[evGW0@PBEsol] Sr4Zr3PbO12 in Im-3m: calculated electronic band gap = 4.1 eV
[HSE06@PBE] ordered CdTe0.5Se0.5 in P-4m2, tetragonal: calculated electronic band gap = 1.2 eV
[DD-RSH-CAM+SOC] wolframite-type InTaO4: calculated electronic band gap = 6.6 eV
[DFT-HSE06] LiZn2AlO4 in I-42m, tetragonal: calculated electronic band gap = 4.3 eV